SrCrO2 (P4/mmm), Sb substituting for Cr, 1 in 8
functional: PBE+U
net magnetic moment of the simulation cell (spin only): 3 μ_B
max. atomic spin moment ms: 3.438 μ_B

Hf1 O6 Sn1 Zn2 (R3), neutral Zn vacancy (site 2 of 2), 40-atom simulation cell
functional: r2SCAN
net magnetic moment of the simulation cell (spin only): 2 μ_B
max. atomic spin moment ms: 0.240 μ_B

Al1 Ga1 O4 Zn1 (Imma), In dopant on a Zn site, substituted fraction x = 1/4
functional: PBEsol
remark: doubtful
net magnetic moment of the simulation cell (spin only): 0.113 μ_B
max. atomic spin moment ms: 0.009 μ_B

C9 Ge5 Si1 Sn3 (P31m), Sb dopant on a Sn site, substituted fraction x = 1/6
functional: PBEsol
remark: doubtful
net magnetic moment of the simulation cell (spin only): 0.112 μ_B
max. atomic spin moment ms: 0.007 μ_B

BiTe (P-3m1), Sn substituting for Bi (site 3 of 3), 1 in 18
functional: LDA
remark: doubtful
net magnetic moment of the simulation cell (spin only): 0.000 μ_B
max. atomic spin moment ms: 0.000 μ_B

sulfur (P3₂21), substitutional P dopant, substituted fraction x = 1/27
functional: PBE
net magnetic moment of the simulation cell (spin only): 1 μ_B
max. atomic spin moment ms: 0.306 μ_B

hexagonal WO3 (P6/mmm), neutral O vacancy (site 1 of 2), 24-atom cell
functional: PBE
remark: doubtful: the moment doesn't fit the electron count, so bands are partly filled on this k-mesh
net magnetic moment of the simulation cell (spin only): 0.673 μ_B
max. atomic spin moment ms: 0.176 μ_B

Sb2SeTe2, As substituting for Se in a sheet, under +1.2% of biaxial strain in its plane, 1 in 7
functional: PBE
remark: doubtful
net magnetic moment of the simulation cell (spin only): 0.495 μ_B
max. atomic spin moment ms: 0.080 μ_B

Cd2GeSiO6 (R3), Ga substituting for Si, 1 in 4
functional: r2SCAN+D3(BJ)
net magnetic moment of the simulation cell (spin only): 0.997 μ_B
max. atomic spin moment ms: 0.071 μ_B

Li2NbBiO6 (R-3), P substituting for O, 8.33% P
functional: PBE
remark: doubtful
net magnetic moment of the simulation cell (spin only): 0.198 μ_B
max. atomic spin moment ms: 0.038 μ_B

Ga5InN6 (P3m1), neutral N vacancy (site 2 of 6), 48-atom cell
functional: r2SCAN
remark: doubtful
net magnetic moment of the simulation cell (spin only): 0.375 μ_B
max. atomic spin moment ms: 0.020 μ_B

Hf2 P1 S15 Sn6 (C2/m), pair in the middle configuration
functional: PBE
net magnetic moment of the simulation cell (spin only): 2 μ_B
max. atomic spin moment ms: 0.324 μ_B
defect pairing energy (negative when pairing is favourable): -0.059 eV

Mg2Zn3O5 (Imm2), N substituting for O (site 3 of 3), 10% N
functional: r2SCAN
net magnetic moment of the simulation cell (spin only): 0.999 μ_B
max. atomic spin moment ms: 0.542 μ_B

ordered Na₀.₅Li₀.₅NO₃ (R3̄), Zn dopant on a Li site, substituted fraction x = 1/4
functional: PBE
net magnetic moment of the simulation cell (spin only): 0.958 μ_B
max. atomic spin moment ms: 0.067 μ_B

I6 Zn1 Zr1 (R3), neutral I self-interstitial, 32-atom simulation cell
functional: PBE+D3(BJ)
net magnetic moment of the simulation cell (spin only): 1 μ_B
max. atomic spin moment ms: 0.273 μ_B

ordered InTe₀.₂₅Se₀.₅S₀.₂₅ (P3m1), neutral In vacancy (site 2 of 4), 32-atom simulation cell
functional: PBE+D3(BJ)
remark: doubtful: the moment doesn't fit the electron count, so bands are partly filled on this k-mesh
net magnetic moment of the simulation cell (spin only): 0.556 μ_B
max. atomic spin moment ms: 0.040 μ_B

ordered MgS₀.₂₅Te₀.₇₅ (P3m1), Sb dopant on a Te site (site 3 of 3), substituted fraction x = 1/12
functional: PBE
remark: doubtful: the moment doesn't fit the electron count, so bands are partly filled on this k-mesh
net magnetic moment of the simulation cell (spin only): 0.778 μ_B
max. atomic spin moment ms: 0.200 μ_B

ordered Ge₀.₅Si₂.₅N₄ (Pm), neutral N vacancy (site 3 of 8), 28-atom simulation cell
functional: LDA
remark: doubtful
net magnetic moment of the simulation cell (spin only): 0.499 μ_B
max. atomic spin moment ms: 0.166 μ_B

quartz (silica) (P3₁21), B dopant on a Si site, substituted fraction x = 1/9
functional: PBEsol
net magnetic moment of the simulation cell (spin only): 1 μ_B
max. atomic spin moment ms: 0.198 μ_B

orthorhombic MgSiN2 (Pna21), B substituting for Si, 12.5% B
functional: PBE
net magnetic moment of the simulation cell (spin only): 1 μ_B
max. atomic spin moment ms: 0.130 μ_B

MgCd3S4 (P21/m), P substituting for S (next to 6 Cd), 1 in 16
functional: PBEsol
remark: doubtful: the moment doesn't fit the electron count, so bands are partly filled on this k-mesh
net magnetic moment of the simulation cell (spin only): 0.778 μ_B
max. atomic spin moment ms: 0.166 μ_B

ordered In₀.₇₅Ga₀.₂₅Te₀.₅Se₀.₅ (P3m1), Bi dopant on a Te site (site 1 of 2), substituted fraction x = 1/8
functional: PBE+D3(BJ)
remark: doubtful: the moment doesn't fit the electron count, so bands are partly filled on this k-mesh
net magnetic moment of the simulation cell (spin only): 0.556 μ_B
max. atomic spin moment ms: 0.152 μ_B

Al6P2NAs3 (P31m), Er substituting for Al (site 1 of 3), 1 in 18
functional: PBE
net magnetic moment of the simulation cell (spin only): 2.999 μ_B
max. atomic spin moment ms: 2.652 μ_B

ordered W₀.₅Mo₀.₅S₀.₅Te₁.₅ (P3m1), neutral S vacancy, 24-atom simulation cell
functional: HSE06
remark: doubtful
net magnetic moment of the simulation cell (spin only): 0.500 μ_B
max. atomic spin moment ms: 0.260 μ_B